According to a mean-field microkinetic model on r2SCAN+rVV10//rev-vdW-DF2 (worse than guessing on published processes), thermal ALD Pt on Pt(111), pulse sequence PtF₆ → CH₃CH₂I → H₂ (doses: 10 Pa for 2 s then 100 Pa for 10 s then 100 Pa for 10 s, with 5 s purges) (remark: this model missed its lab check; etching; that may be false, as this functional puts deposition too far uphill) has a net Pt GPC at 400 °C of -0.29 atoms/nm².